Simulation summary

Within r2SCAN+rVV10, a C atom (in C8H21N2Si; bonded to 3 C and N; C-C 1.52 to 1.53 Å, C-N 1.53 Å) of reacted SiH2(NHtBu)2 (split into C8H21N2Si (on Si) and H (on Si)) on clean Si(100)-p(2×2) with buckled dimers (adsorbed at an areal density of 0.42/nm²) (remark: other products may be lower) is found to have a height above the adsorbate-free surface's top heavy atom of 2.4 Å. A C atom (in C8H20N2Si; bonded to N and 3 C; C-N 1.49 Å, C-C 1.53 Å) of reacted SiH2(NHtBu)2 (split into C8H20N2Si (on Ir) and 2 × H (on Ir)) on bare Ir(111) slab (adsorbed at an areal density of 0.63/nm²) was studied in r2SCAN+rVV10 (remark: other products may be lower), where its height above the adsorbate-free surface's top heavy atom equals 4.1 Å. Within r2SCAN+rVV10, an F atom (bonded to B; F-B 1.38 Å; one of 2 alike) of intact adsorbed BF3 on clean GaAs(110) (adsorbed at an areal density of 0.74/nm²) is found to have a height above the adsorbate-free surface's top heavy atom of 1.0 Å. A C atom (in C4O4W; bonded to O and W, and to 3 Ta of the surface; C-O 1.43 Å, C-W 2.15 Å, C-surface Ta 2.21 to 2.45 Å) of the adsorbed product of the step W(CO)5* → W(CO)4* + CO* (earlier: W(CO)6 dissociates at its bond to CO) on bare Ta(110) slab (adsorbed at an areal density of 0.81/nm²) was studied in r2SCAN+rVV10 (remark: the product may have lower forms), where its height above the adsorbate-free surface's top heavy atom equals 1.5 Å.